Simulation summary

| crystal | symmetry | functional | DD-r2SCANH minimum direct gap minus fundamental gap [eV] |
|---|---|---|---|
| ordered Cd$_{0.75}$Zn$_{0.25}$Te | No. 121 | DD-r2SCANH with spin-orbit coupling | 0.00 |
| calcium magnesium telluride CaMg$_{2}$Te$_{3}$ | No. 194 | DD-r2SCANH with spin-orbit coupling | 0.57 |
| CuLaOSe | No. 129 | DD-r2SCANH with spin-orbit coupling | 0.00 |
| Bi$_{2}$O$_{2}$S | No. 58 | DD-r2SCANH with spin-orbit coupling | 0.44 |
| F$_{16}$Ge$_{2}$HfMoO$_{2}$Te$_{3}$ | No. 5 | DD-r2SCANH with spin-orbit coupling | 0.00 |
| indium chromium niobium oxide InCrNbO$_{7}$ | No. 147 | DD-r2SCANH with spin-orbit coupling | 0.08 |
| molybdenum sulfide MoS$_{2}$ | No. 187 | DD-r2SCANH with spin-orbit coupling | 0.35 |
| α-P$_{4}$S$_{7}$ | - | DD-r2SCANH | 0.05 |
| ordered TlGaSe$_{1.5}$S$_{0.5}$ | No. 41 | DD-r2SCANH with spin-orbit coupling | 0.03 |
| Cs5RbPtTe2 | Amm2 | DD-r2SCANH with spin-orbit coupling | 0.09 |
| Al$_{2}$CuN$_{4}$P | No. 121 | DD-r2SCANH with spin-orbit coupling | 1.05 |
| PbScIn9Hf(BO3)12 | P3 | DD-r2SCANH with spin-orbit coupling | 0.21 |
| CdGeIn$_{2}$N$_{4}$ | No. 121 | DD-r2SCANH with spin-orbit coupling | 0.00 |
| Zn2SnGeN4 | Pmn21 | DD-r2SCANH with spin-orbit coupling | 0.00 |
| rubidium copper hafnium telluride Rb$_{2}$Cu$_{2}$HfTe$_{4}$ | No. 132 | DD-r2SCANH with spin-orbit coupling | 0.25 |
| AsCsO$_{3}$ | No. 57 | DD-r2SCANH with spin-orbit coupling | 0.02 |
| zinc beryllium selenide ZnBe$_{3}$Se$_{4}$ | No. 31 | DD-r2SCANH with spin-orbit coupling | 0.14 |
| N$_{2}$SiZn | No. 26 | DD-r2SCANH with spin-orbit coupling | 0.02 |
| Bi$_{2}$IO$_{4}$Sc | No. 123 | DD-r2SCANH with spin-orbit coupling | 0.30 |
| InS | Pnnm | DD-r2SCANH with spin-orbit coupling | 0.29 |
| zirconium tin sulfide ZrSnS$_{3}$ | No. 62 | DD-r2SCANH with spin-orbit coupling | 0.00 |
| RuSeTe | No. 61 | DD-r2SCANH with spin-orbit coupling | 0.00 |
| Al$_{2}$CuGa$_{2}$Ge$_{8}$Li$_{3}$N$_{16}$ | No. 1 | DD-r2SCANH with spin-orbit coupling | 0.00 |
| potassium copper selenide KCu$_{3}$Se$_{2}$ | No. 164 | DD-r2SCANH with spin-orbit coupling | 0.32 |